Simulation summary

Calculations on InAlSb2 (Pmc21) with PBE+D3 yield a calculated VBM–CBM gap of 0.56 eV.